gaseous As(OMe)2, name: dimethoxoarsenic / B2GP-PLYP-D3(BJ)//ωB97X-D3(BJ) (remark: not checked against measurements) / IP_vert: 7.77 eV / adiabatic IP: 6.86 eV / vertical electron affinity: 0.58 eV / adiabatic electron affinity (EA_a): 0.87 eV / VDE of the anion: 1.04 eV